{"compound": "alpha-MoB2", "space_group": "P6/mmm", "system": "on the lattice of TaB2", "method": "PBE", "resistivity times mean free path, ρλ (in the basal plane) [10⁻¹⁶ Ω m²]": 5.877, "resistivity times mean free path, ρλ (along c) [10⁻¹⁶ Ω m²]": 4.694}
{"compound": "intermetallic TaCoNiAl", "space_group": "No. 99", "method": "PBE", "resistivity times mean free path, ρλ (in the basal plane) [10⁻¹⁶ Ω m²]": 7.233, "resistivity times mean free path, ρλ (along c) [10⁻¹⁶ Ω m²]": 19.04}